Computed values

GGA-PBEsol run on ZnInGaO₄ (indium gallium zinc oxide) (R3m), Al incorporated on the Ga sublattice, ordered structure, neutral charge state finished: Al–O distance to the 3 nearest O neighbors = 1.85 Å, harmonic aluminum–oxygen stretch constant for the 3 closest oxygen atoms = 6.9 eV/Å², aluminum–oxygen separation for the 4th to 5th closest neighbouring oxygen atoms = 1.91 Å, Al–O stretching force constant for the 4th to 5th nearest O atoms = 4.0 eV/Å²